DFT results

## freestanding HfO₂ membrane with (010) faces and 2 cation layers, derived from the polar oIII polymorph (Pca2_1), polar axis c, in-plane lattice relaxed, with areas as cut, bare
HSE06 on r2SCAN+rVV10 geometries results
remark: not checked against measurements
total energy of the corresponding bulk phase relative to the bulk m-phase (P21/c): 72.4 meV per cation

## a free-standing (111) film of 5 cation layers cut from polar orthorhombic (Pca21) Hf0.5Zr0.5O2, polar axis c, Hf and Zr in alternate planes, with 1 × (O added as a peroxide) on each face per 45 Å² cell
one-shot HSE06 on r2SCAN+rVV10 orbitals and geometries results
remark: not checked against measurements
total energy of the corresponding bulk phase relative to the bulk m-phase (P21/c): 66.1 meV per cation
shift in bulk-based ionization potential from the bare-slab value (averaged over both surfaces): 0.14 eV

## freestanding ZrO₂ membrane with (101) faces and 8 cation layers, derived from the polar oIII polymorph (Pca2_1), polar axis c, with 1 × (O replaced by 2 Cl) on each face per 37 Å² cell, faces named by its polarization as cut
LDA on r2SCAN+rVV10 geometries results
remark: not checked against measurements
total energy of the corresponding bulk phase relative to the bulk m-phase (P21/c): 40.1 meV per cation